WC predicts that TaTiCN [P4/mmm] has a density of states within about 0.4 eV of the Fermi level of 0.365 states/eV per atom. PET-OMAD-S (machine-learned potential) predicts that a P$_\text{Se}$ center (site 1 of 3) in Sn$_{4}$Pb$_{2}$S$_{3}$Se$_{3}$ [Pm, #6] (1 in every 6 substituted) has a substitution energy of 1.03 eV. SCAN gives Sc$_{2}$O$_{3}$ [Pbcn, #60] a mean electron effective mass of 1.41 electron masses. PBE+D3(BJ) gives a sheet of Sb2STe2 [C2/m] (1 layer) an ionization potential of 5.01 eV. LAK gives a N$_\text{O}$ center in NaO$_{4}$I [C2/c, #15] (1 in every 16 substituted) (remark: doubtful: it includes the strain energy of another functional's geometry) a substitution energy of 4.61 eV. DFT-PBEsol gives Ta6SnSi [Pm-3] a density of states within about 0.4 eV of the Fermi level of 0.968 states/eV per atom. DFT-PBE gives the (1 0 0) surface plane of orthorhombic ZnSiN$_{2}$ [Pna2$_{1}$, #33] (film 5.2 angstroms in thickness) an electron affinity of 3.19 eV. DFT-r2SCAN predicts that K2NaLiTa4O12 [Amm2] has a calculated band gap of 2.75 eV. DFT-PBEsol gives the (0 0 1) surface plane of fcc Ni (film 3.5 angstroms in thickness) a work function of 5.13 eV. Experimentally, it has a work function of 5.22 eV ((001) face). DFT-r2SCAN predicts that CuNa$_{2}$F$_{4}$ [P2$_{1}$/c, #14] has a largest spin moment on one atom of 0.765 μB. DFT-PBEsol predicts that a neutral Zr interstitial in HfZr3O8 [Amm2] (24-atom cell) has a calculated widest gap near the Fermi level of 1.908 eV and a calculated gap between filled and empty levels of 1.182 eV. RPBE predicts that Li2TaNbO6 [R3] (remark: doubtful: it includes the strain energy of another functional's geometry) has an energy of mixing from LiNbO3 and LiTaO3 in the R3c structure of 2.498 meV/atom. r²SCAN+rVV10 gives B1 InP (remark: doubtful) a density of states within about 0.4 eV of the Fermi level of 0.441 states/eV per atom. optB88-vdW predicts that the (1 1 0) surface plane of SnHfS$_{4}$ [Imma, #74] (film 10.3 angstroms in thickness) has an ionization potential of 6.41 eV. DFT-PBEsol gives the (1 1 0) surface plane of CuAgO$_{4}$ [Imma, #74] (film 6.1 angstroms in thickness) a surface energy of 0.45 J/m². DFT-PBE predicts that the (1 1 0) surface plane of ordered InP$_{0.5}$As$_{0.5}$ [I-42d, #122] (film 4.3 angstroms in thickness) has a surface energy of 0.41 J/m². HSEsol predicts that a nanosheet of BiNaCl$_{4}$ [C2/m, #12] (number of layers: 1) has an electron affinity of 4.62 eV. DFT-r2SCAN gives the (100) surface of Cd5S4Se [Imm2] (4.2 Å film) a mean distance to the nearest neighbour of 2.478 Å, a distance between the film's outermost nuclei of 3.014 Å and a shortest distance between two atoms of 2.464 Å. SevenNet-0 (machine-learned potential) gives Hf substituting for Sc in LiSc2Ga2 [P4/mbm] (1 in 12) (remark: doubtful: it relaxed to a cell whose proportions differ from the given one's by over 8%) a substitution energy of 0.34 eV. MACE-MPA-0 (machine-learned potential) predicts that NaLaHfZrO6 [Cm] (remark: doubtful: the cell and its end members may not have kept one structure) has an energy of mixing from NaLaZr2O6 and NaLaHf2O6 in the Imm2 structure of 0.563 meV/atom. vdW-DF-cx predicts that a Vac$_\text{Sb}^{0}$ center (site 2 of 4) in Sb$_{4}$SSe$_{3}$I$_{4}$ [Pm, #6] (cell size N$_{atoms}$ = 24) (remark: doubtful) has a net spin moment of the cell of 0.469 μB and a largest spin moment on one atom of 0.128 μB. DFT-r2SCAN predicts that Te substituting for I (site 1 of 2) in β-BiI [C2/m] (1 in 12) (remark: doubtful: it includes the strain energy of another functional's geometry) has a substitution energy of 1.09 eV. DFT-PBEsol gives RuIr2NiAl4 [Pmmm] a volume of 12.9 Å³ per atom. PBE+D4 gives ordered CdS$_{0.6}$Te$_{0.4}$ [I-4m2, #119] a hole mass (harmonic mean over directions) of 0.176 m_e.